Computed values

rVV10+SOC predicts that trigonal WTi2S5Te [P3m1] has a net magnetic moment of 0.01 μB per atom.
PBEsol predicts that rhombohedral Lu-Ru-Ni compound Lu2RuNi3 [R-3m] (-1.2% equibiaxial strain in (10-10)) has a volume of 14.6 Å³ per atom.
r2SCAN+rVV10 gives trigonal SrRh2As2 (strontium rhodium arsenide) [P3221] a calculated band gap of 0.00 eV.
r2SCAN gives tetragonal Hf2TaCN2 [I4mm] a formation energy of -1.41 eV per atom.
PBEsol predicts that hexagonal Al5C3N [P63mc] (uniaxial strain ∥ [11-20]: -1%) has an energy relative to the unstrained cell of 1.030 meV/atom and a uniaxial stress, positive in tension of -2.932 GPa.
DSH predicts that triclinic AgZn3InS5 (silver zinc indium sulfide) [P1] (pressure: 2 GPa) has a calculated band gap of 3.07 eV.
MACE-MPA-0 (machine-learned potential) predicts that trigonal Cd2HgSSe2 [P3m1] has a shear modulus (Hill average) of 12.75 GPa, a Young's modulus (Hill average) of 34.68 GPa, an elastic constant C11 of 62.87 GPa, an elastic constant C12 of 32.41 GPa, an elastic constant C13 of 28.29 GPa and an elastic constant C33 of 68.17 GPa.
AM05 predicts that rhombohedral SrCaNBr [R-3m] has a calculated smallest direct gap of 2.130 eV.
PBEsol predicts that triclinic Bi2Sb4O8Se [P-1] has a static dielectric constant of 34.6.
PBEsol predicts that monoclinic ordered Ba0.25Sr0.75C2 [C2] has a mean electronic relative permittivity of 3.716 and a long-wavelength refractive index (mean over directions) of 1.928.
PBEsol+D3(BJ) predicts that monoclinic Ba4Sr2Te3S3 [Cm] (remark: doubtful: it includes the strain energy of another functional's geometry) has a formation energy of -1.96 eV per atom.
PET-OMat-S (machine-learned potential) predicts that cubic Ni-Sn compound Ni3Sn [Pm-3m] (at the lattice parameters of Ni3Ga) (remark: without LO-TO splitting) has a highest zone-center phonon frequency of 325 cm⁻¹.
MGGAC predicts that orthorhombic ZrTaCoSi2 (zirconium tantalum cobalt silicide) [F222] has a density of states within about 0.4 eV of the Fermi level of 0.517 states/eV per atom, a spin polarisation near the Fermi level of 4.15 % and a largest spin moment on one atom of 1.635 μB.
HSE06 gives scheelite-type PbWO4 [I41/a] (started as C2/c) a calculated smallest direct gap of 4.553 eV. Experimentally, PbWO4 (I41/a) has a band gap of 3.9 eV (scheelite).
DD-RSH-CAM gives BaRaCaTeO6 [F-43m] a calculated band gap of 6.70 eV.
PBEsol predicts that CsYS2 [R-3m] has a lowest optical phonon at the zone centre (negative if imaginary) of 63.38 cm⁻¹.